tetragonal Li2ZnNb2O7 (I4/mmm, tetragonal) was studied in MACE-MPA-0 (machine-learned potential), where its formation energy equals -2.22 eV per atom.